First-principles data

Task: estimate the r2SCAN+rVV10 result for selenium vacancy in free-standing single-layer InSe.
Answer: favored charge state with the Fermi energy at the gap centre 0.00 e

Task: estimate the DFT (r2SCAN) result for an In atom (bonded to 5 O; to 6 O without the defect; 2.43 Å from the defect) at an O vacancy (charge +2; the missing O was bonded to 2 In and 2 Zn; nearest metals Zn at 2.2 Å, In at 2.4 Å, In at 2.4 Å, Ga at 3.0 Å and Zn at 3.5 Å) in InGaZnO4 with an amorphous structure (remark: not checked against measurements; a learned potential made the glass; includes a lasting rearrangement of the glass; without the cell's charged background, about 0.2 eV higher per unit of positive charge; with the core hole its sign may differ).
Answer: In 1s BE shift (initial state only) vs. mean In BE of the defect-free film -0.01 eV and initial-state indium 1s core-electron binding energy minus that of the same atom without the defect 0.27 eV

Q: What does harmonic transition-state theory on rev-vdW-DF2 give for CH3N(CH2)CH2CH2N(CH3)CH3(a) → CH3N(CH)CH2CH2N(CH3)CH3(a) + H(a) on NiAl(110)-Al/Ni (remark: this method missed its lab check on barriers)?
A: The log10 kf(200 °C) in s⁻¹ is 7.1, the log10 kf(300 °C) in s⁻¹ is 8.1, the log10 kf(400 °C) in s⁻¹ is 8.8 and the log10 of the reverse reaction rate per site in s⁻¹ at unit coverages and 300 °C is 8.4.

Task: estimate the DFT (LDA) result for w-ZnO:Cd with Cd at 41.7% of cation sites (stress-free, one quasi-random Zn28Cd20O48 cell, uniform polarization reversal through the layered hexagonal structure) (remark: not checked against measurements).
Answer: energy barrier for polarization reversal 88.7 meV per formula unit and energy difference between the reversed and initial states at fixed dopant positions -1.1 meV per formula unit

Task: estimate the DFT (r2SCAN) result for a threefold-coordinated Si atom bonded to two Ge and one O close to the interface between a HfO2/SiO2 bilayer and Si0.75Ge0.25(001) epitaxially strained to Si (0.4 Å into the Si0.75Ge0.25 from interface 4, the lower (001) face of Si0.75Ge0.25 against SiO2, total charge 0, reaction: Si-H + NH3 → Si-NH2 + H2) (remark: one path at one site in one model; the products have a lower arrangement; not checked against measurements).
Answer: backward barrier 1.41 eV and ΔE = E_final − E_initial 1.34 eV

Q: What does HSE06-D3//r2SCAN+rVV10 give for clean monoclinic ZrO2(001) substrate after NH3 adsorption (coverage 0.93 per nm², intact) (remark: the surface is metastable, as it has a lower form)?
A: The energy of adsorption, negative when adsorption is favorable is -1.48 eV.

Task: estimate the DFT (r2SCAN) result for an In atom (bonded to 6 O; 3.81 Å from the defect) at an O vacancy holding one H (charge -1; as H on metal; the missing O was bonded to 2 In and 2 Zn; nearest metals Zn at 1.5 Å, In at 2.1 Å, In at 2.2 Å, Zn at 2.4 Å and In at 3.4 Å) in a-InGaZnO (In:Ga:Zn = 2:1:1) (remark: not checked against measurements; a learned potential made the glass; it may ionize in a larger cell; metals trap two of the electrons, and in HSE06 such forms are almost never as stable as charge +1; without the cell's charged background, about 0.2 eV higher per unit of positive charge; with the core hole its sign may differ).
Answer: In 1s BE shift (initial state only) vs. mean In BE of the defect-free film -0.04 eV and initial-state indium 1s core-electron binding energy minus that of the same atom without the defect 0.08 eV

Q: What does rev-vdW-DF2//r2SCAN+rVV10 give for the reaction Hf(NMe2)4 → Hf(NMe2)3* + NMe2* (Hf(NMe2)4 = tetrakis(dimethylamido)hafnium) at a full inhibitor layer of benzenethiol (bound by PhSH → C6H5* + S* + ½ H2; 1.9 per nm²) on bare Ru(0001) surface (1.57 nm² cell) (remark: not checked against measurements; an unconfirmed saddle; the inhibitors move aside, over an unknown barrier)?
A: The apparent barrier (transition state vs. separated reactants) is 1.65 eV, the Ea from the adsorbed state is 2.40 eV and the increase in TS energy caused by the inhibitor, relative to the uninhibited surface, each at its best site is 4.21 eV.

Q: What does harmonic transition-state theory on r2SCAN+rVV10//rev-vdW-DF2 give for H loss from CH3CHC* to give CH2CHC* and H* on Si-terminated C49-TiSi2(021) (a axis shortest, b axis longest) (remark: the same calculation in rev-vdW-DF2 missed its lab check on barriers)?
A: The log10 kf(200 °C) in s⁻¹ is 4.3, the log10 kf(300 °C) in s⁻¹ is 5.8, the log10 kf(400 °C) in s⁻¹ is 6.9 and the log10 of the reverse reaction rate per site in s⁻¹ at unit coverages and 300 °C is 3.6.

Q: What does RPBE on PBEsol geometries give for Sc on Ir's site at the 1/2⟨110⟩ 60° dislocation in Ir [Fm-3m] (Burgers vector 1/2⟨110⟩, line along ⟨110⟩, glide plane (111), one defect per 8.1 Å of line) (remark: the same calculation in r2SCAN missed its lab check in other metals)?
A: The defect–dislocation binding energy, positive for attraction is 0.88 eV.

Q: What does ωB97X-D3(BJ) give for gaseous MnCl(CO)4 (name: tetracarbonylchloromanganese)?
A: The maximum C-Mn-Cl angle is 135 deg.

Task: estimate the rev-vdW-DF2 result for CHCCH(a) → CHCC(a) + H(a) on CoSi2(110)-Co/Si (remark: this method missed its lab check).
Answer: energy barrier for the surface reaction from the adsorbed initial state 0.76 eV

Q: What does optB88-vdW//r2SCAN+rVV10 give for the reaction MoOCl4 → MoOCl4* (with its Mo=O added across a bond of the surface's Si, which opens) on (101) surface of α-cristobalite SiO2 with 4.9 Si–H bonds per nm² (1.63 nm² cell) (remark: not checked against measurements)?
A: The ΔE_rxn (separated reactants → adsorbed products) is 0.36 eV.

Q: What does LAK on r2SCAN geometries give for the R3m phase of InGaZnO4 with aluminum impurities occupying 4% of the indium lattice sites (4.9×10²⁰ per cm³) (crystal with Ga and Zn in separate layers, periodic array of neutral dopants, at the undoped r2SCAN lattice, no spin-orbit coupling) (remark: not checked against measurements)?
A: The ΔEV on doping (host-core aligned) is 0.001 eV, the VBM spectral weight is 99 %, the Al character of the VBM is 0.0 %, the doping-induced conduction band edge shift (aligned at the host cores) is 0.003 eV, the unfolded weight at the conduction band edge Ec is 100 % and the proportion of the CBM wavefunction residing on Al is 0.4 %.

Q: What does harmonic transition-state theory on RPBE//rev-vdW-DF2 give for the reaction SiI2CH2CHCH2* → SiICH2CHCH2* + I* on Ni/Si-terminated NiSi(010) (axes b < a < c)?
A: The log10 kf(200 °C) in s⁻¹ is 8.9, the log10 kf(300 °C) in s⁻¹ is 9.5, the log10 kf(400 °C) in s⁻¹ is 9.9 and the log10 of the reverse reaction rate per site in s⁻¹ at unit coverages and 300 °C is 7.1.

Q: What does r2SCAN+rVV10 give for GeH4 adsorbed on clean p(2×2)-reconstructed Si0.5Ge0.5(100) surface with asymmetric dimers (1.22 nm² cell) (remark: one random arrangement of the alloy)?
A: The Δμz of the cell on adsorption, with z along the outward normal and positive meaning positive end outward is 0.29 e Å, the zero-point energy correction to the adsorption energy is 0.03 eV and the harmonic entropy change of adsorption, ΔS_ads(250 °C, 1 bar) is -126 J/(mol K).

Task: estimate the rev-vdW-DF2 result for the decomposition of surface-bound Ni(CH2CHCH2)(CH2CHCH) to surface-bound Ni(CH2CHCH2) and CH2CHCH on silicon-terminated NiSi2(111).
Answer: nickel-carbon distance in the activated complex (bond being broken) 2.13 angstrom, ν_imag of the transition state (magnitude, slab frozen) 78 cm^-1, Q_ads^TS (Bader, net) -1.79 e and ΔZPE‡ (forward) 0.00 eV

Q: What does r2SCAN-D4//ωB97X-D3(BJ) give for the gas-phase dissociation SnF4(NHMe2) → SnF3(NHMe2) + F (remark: not checked against measurements)?
A: The 0 K bond dissociation energy is 4.77 eV.

Task: estimate the r2SCAN-D4//ωB97X-D3(BJ) result for the gas-phase dissociative ionization e⁻ + ZrMeF2 → ZrMeF⁺ + F + 2 e⁻ (remark: not checked against measurements).
Answer: 0 K thermochemical threshold energy 13.57 eV

Task: estimate the harmonic transition-state theory on optB88-vdW//rev-vdW-DF2 result for the reaction Ir(CH3C(O)CHC(CH2)O)(CO)2* → Ir(CO)2* + CH3C(O)CHC(CH2)O* on Si-terminated IrSi(011) (axes b < a < c) (remark: the same calculation in rev-vdW-DF2 missed its lab check on barriers).
Answer: log10 of the reverse reaction rate per site in s⁻¹ at unit coverages and 300 °C 0.2

Q: What does r2SCAN with HSE06 band edges give for a Mn atom occupying a Ga lattice site (MnGa) in zinc-blende gallium arsenide [F-43m] (in the growth that favours it most, with chemical potentials relative to the elements of -0.51 eV for Mn and -0.39 eV for Ga) (remark: not checked against measurements)?
A: The defect formation energy of the 0 charge state for EF at the valence band edge is 1.04 eV, the defect formation energy of the -1 charge state for EF at the valence band edge is 1.28 eV and the midgap formation energy is 0.61 eV.

Q: What does r2SCAN+rVV10 give for substitutional Ni on the W site in freestanding 2H-WS2 monolayer (remark: not checked against measurements)?
A: The neutral-state formation energy (reference phases: FCC Ni, BCC W) is 4.44 eV.

Q: What does DFT (PBEsol) give for CrB-type ZrAl (r2SCAN structure, axes a < c < b)?
A: The Sharvin conductance per unit area through the (001) plane is 0.413 ×10¹⁵ S/m², the Sharvin conductance per unit area through the (100) plane is 0.816 ×10¹⁵ S/m², the Sharvin conductance per unit area through the (010) plane is 0.404 ×10¹⁵ S/m², the Sharvin conductance per unit area through the (110) plane is 0.791 ×10¹⁵ S/m², the Sharvin conductance per unit area through the (101) plane is 0.713 ×10¹⁵ S/m² and the Sharvin conductance per unit area through the (011) plane is 0.414 ×10¹⁵ S/m².

Q: What does HSE06 (partly with r2SCAN force constants) + T-matrix and Boltzmann transport give for a K atom occupying a Ga lattice site (KGa) in wurtzite gallium nitride (charge -2, no free-carrier scattering, 1e20 defects/cm³) (remark: the same calculation in r2SCAN missed its lab check on dopants that give free carriers; the defect's scattering is probably a little low)?
A: The in-plane (⊥ c) lattice thermal conductivity at room temperature is 100 W/mK and the c-axis lattice thermal conductivity κL at room temperature is 94.5 W/mK.